First-principles data

* low-density non-crystalline InGaZnO4 (mass density 5.53 g/cm³), O atom (bonded to 1 In and 2 Ga; 3.08 Å from the defect) at interstitial H (charge +1; as a hydroxyl; nearest metals Zn at 2.5 Å, Ga at 2.5 Å, Zn at 2.5 Å, Ga at 2.7 Å and Zn at 3.0 Å): r2SCAN (remark: not checked against measurements; a learned potential made the glass; without the cell's charged background, about 0.2 eV higher per unit of positive charge; with the core hole its sign may differ) O 1s binding energy shift in the initial-state approximation, relative to the O mean in the pristine film 0.13 eV, defect-induced initial-state shift in the O 1s binding energy of the same atom 0.07 eV